Formula	System	Method	Remark	Result
initially clean, siloxane-capped alpha-quartz SiO2(0001) after adsorption of 3.5 × 10¹⁴ HF molecules/cm²	1.44 nm² surface cell	r²SCAN+rVV10	a rebuilt layer, which a real surface needn't reach	avg. Bader partial charge, added F on 1 Si -0.87 e; mean length of the F-Si bonds formed by added F with Si coordination number 1 1.587 Å
non-crystalline InGaZnO4 formed by cooling at 3 kelvin per picosecond	O atom (bonded to 1 In, 2 Ga and 1 Zn at 1.83 to 2.28 Å), quenched, defect-free, sample ID 5	r²SCAN	such values missed their lab check; a learned potential made the glass	C_Q (e²qQ/h) of ¹⁷O -3.90 MHz; EFG asymmetry parameter η 0.50
O-precovered Ru(0001) (0.25 ML, hcp sites, 2×2)	C atom (in CH3; bonded to 3 H, and to Ru of the surface; one of 2 alike) of reacted GaMe3 (split into CH3Ga (on Ru) and 2 × CH3 (on Ru)), surface coverage 0.99 nm⁻²	r²SCAN ΔSCF on r²SCAN+rVV10 geometries	not checked against measurements; other products may be lower	ΔBE(C 1s) vs. C bonded to 3 H and Ga in GaMe3(g) (adsorbate-free surface work function added) -1.95 eV; initial-state part of the C 1s shift (relative to C bonded to 3 H and Ga in gaseous GaMe3, after adding the adsorbate-free surface's work function) 0.98 eV; final-state (screening) part of the C 1s shift (relative to C bonded to 3 H and Ga in gaseous GaMe3, after adding the adsorbate-free surface's work function) -2.93 eV
amorphous Ga2O3	O atom (bonded to 3 Ga at 1.91 to 2.02 Å), quenched, defect-free, sample ID 2	r²SCAN	such values missed their lab check; a learned potential made the glass	C_Q (e²qQ/h) of ¹⁷O 5.49 MHz; EFG asymmetry parameter η 0.52
pristine p(2×2)-reconstructed Si(100) with buckled dimers	surface Si atom (bonded to 3 Si, and to Cl of the adsorbate; 0.3 Å below the adsorbate-free surface's top heavy atom; one of 2 alike) beside reacted Cl2 (split into 2 × Cl (on Si)), surface coverage 0.85 nm⁻²	r²SCAN on r²SCAN+rVV10 geometries	other products may be lower	Bader charge on Si in the ground state 0.70 e; final-state partial charge on Si from Bader analysis, including the charge of the core hole -0.50 e; spread of initial-state Si 2p3/2 binding-energy shifts over like sites (maximum minus minimum) 0.27 eV
BHOC(CH3)(CHC(CH3)(O))* → acac* + BH* on Mo(110)	acac: acetylacetonate	rev-vdW-DF2	this method missed its lab check	activation energy from the adsorbed reactant 0.94 eV
unsupported 8-cation-layer HfO2 (110) slab cleaved from the monoclinic P21/c phase	1 added O (peroxo) per side per 38 Å² cell	HSE06 on r²SCAN+rVV10 geometries	not checked against measurements; the k-mesh can miss a band edge	VBM depth below the mean vacuum level of the two faces 7.17 eV; E_vac − E_CBM averaged over both faces 1.79 eV; computed Eg (counting any surface states) 5.38 eV
gaseous Ru(CO)3(OH2)	name: aquatricarbonylruthenium	ωB97M-V without VV10//ωB97X-D3(BJ)	not checked against measurements	mean static electronic polarizability volume α′ 14.0 Å3
Cu (111), bare	reaction [C6H13S]* + Ru(tmm)(CO)3 → [C6H13S]Ru(tmm)(CO)2* + CO (Ru(tmm)(CO)3 = tricarbonyl(trimethylenemethane)ruthenium) at a full inhibitor layer of hexanethiol (bound by HexSH → C6H13S* + ½ H2; 6.1 per nm²), 1.48 nm² supercell, gas pressure 10 Pa	transition-state theory on r²SCAN+rVV10	not checked against measurements; a structure isn't fully relaxed; from a constrained structure, not a true saddle; its electronic state is in doubt; with estimated vibrations	log10 of the pre-exponential factor for the reaction from the adsorbed state in s⁻¹ at 250 °C 13.0; log10 of the forward rate constant from the adsorbed state (s⁻¹) at 250 °C -76.0